First-principles data

MEAM (force field) run on Co1 Fe6 Mn1 (P4/mmm), -0.5% (001) biaxial strain finished: energy relative to the unstrained cell = 0.347 meV/atom, mean in-plane stress, positive in tension = -0.939 GPa
DFT-PBE run on O4 Ti1 V1 (I-4m2), in the TiNbO4 lattice finished: mean distance to the nearest neighbour = 1.990 Å, mean distance from the V site to its 6 nearest neighbours = 1.995 Å
PBE0@PBE run on ordered Cd0.25Zn0.75S0.75Se0.25 (Cm) finished: computed smallest direct gap = 3.193 eV
DFT-r2SCAN run on Cu3 P4 Sb2 (P-43m) finished: density of states within about 0.2 eV of the Fermi level = 0.515 states/eV per atom